Calculated properties

r2SCAN with semicore states run on amorphous phase of InGaZnO4 (270 K/ps quench), O atom (bonded to 2 In and 2 Zn at 1.98 to 2.13 Å), defect-free, quenched sample 4 (remark: such values missed their lab check; a learned potential made the glass) finished: quadrupole coupling C_Q of ¹⁷O = -1.20 MHz